{"compound": "bare Cu(111) surface", "system": "reaction Ru(acac)3 → Ru(acac)2* + acac* (Ru(acac)3 = tris(acetylacetonato)ruthenium), A = 1.48 nm² per cell", "method": "optB88-vdW//r²SCAN+rVV10", "remark": "r2SCAN+rVV10 missed its lab check on barriers; the saddle may be that of another motion", "transition-state energy relative to the separated reactants [eV]": -0.36}
{"compound": "amorphous HfO2 film surface with an areal OH density of 6.7/nm²", "system": "reaction O-H* + Hf(NO3)4 → O-Hf(NO3)3* + HNO3 at a full inhibitor layer of acetic acid (bound by AcOH + OH* → C2H3O2* + H2O; 6.7 per nm²), less one molecule per cell,, A = 1.19 nm² per cell", "method": "optB88-vdW//r²SCAN+rVV10", "remark": "not checked against measurements; a surface atom is drawn up, over an unknown barrier; from a constrained structure, not a true saddle; one patch of a glass that a learned potential made", "transition-state energy relative to the separated reactants [eV]": -0.58, "activation barrier from the adsorbed state [eV]": 1.05, "ETS(inhibited) − ETS(uninhibited), each at its best site [eV]": 0.94}